Simulation summary

compound & space group & system & theory & remark & substitutional energy [eV] \\
\hline
RuI3 & P63/mcm & Mn substituting for Ru, 1 in 6 & PET-OMat-S (machine-learned potential) & doubtful: it includes the strain energy of another functional's geometry & -1.02 \\